Computed values

Crystal  Space group  System  Method  Remark  Result
rhombohedral NaNbO₃  #160  biaxial ε∥ = +2.4%, (0001) plane  MACE-MPA-0 (machine-learned potential)  -  E_strain 10.50 meV/atom; average in-plane normal stress (+ tensile, − compressive) 5.165 GPa
rhombohedral Ba₂Zr₂Ti₃O₁₂  #148  -  SevenNet-l3i5+D3(BJ) (machine-learned potential)  -  B0 118 GPa
orthorhombic In₄Al₂P₃As₃  #25  -  PBEsol  -  computed VBM–CBM gap 0.63 eV
orthorhombic Cd₃PbTe₄  #38  -  PET-OMat-S (machine-learned potential)  -  formation energy -0.38 eV per atom
orthorhombic PbZrO₃  #63  uniaxial strain ε = +1.6% along [100]  PBEsol  -  computed VBM–CBM gap 2.03 eV
trigonal InAl₂P₃  #156  uniaxial strain ε = -1% along [1-100]  LDA  -  E_strain 0.755 meV/atom; stress along the uniaxial loading direction (positive for tension) -1.112 GPa
monoclinic Ni₃PdGe₄  #6  sheared by +4.5% between the [001] and [010] axes  PBEsol  -  ⟨dNN⟩ 2.359 Å; minimum distance from Ge to its nearest neighbors 2.301 Å; longest Ge bond length in the first coordination shell 2.869 Å
Cu2InAlO4  P-6m2  at 2 GPa  PBE+D3  doubtful: the differences between the cells may be largely numerical noise or rounding  hole effective mass (harmonic mean over directions) 1.721 m0